Simulation summary

At the PBE0-D3(BJ)//ωB97X-D3(BJ) level, gaseous SbCl3(PH3) (name: trichloro(phosphine)antimony) (remark: not checked against measurements) shows an IE_v of 9.58 eV, an E(neutral) − E(anion) with both at the neutral equilibrium geometry of 0.39 eV, an adiabatic electron affinity (AEA) with the anion as a loose complex of fragments of 1.81 eV and a vertical electron detachment energy of the weakly bound anionic fragment complex of 3.64 eV.
According to PBEsol ΔSCF on r2SCAN geometries, a complex of carbon on the oxygen site and an oxygen monovacancy in beta-Ga2O3 (C2/m, no. 12) (charge -2, on the O site with 3 Ga at 1.84 to 1.94 Å and the O site with 4 Ga at 1.87 to 2.07 Å, atom: O with 4 Ga at 1.82 to 2.27 Å, 2.8 Å from the defect) (remark: such values missed their lab check) has an O 1s binding energy shift with respect to the corresponding site in the pristine bulk of -1.31 eV and an O 1s core-level shift with respect to the site-averaged pristine bulk value of -1.20 eV.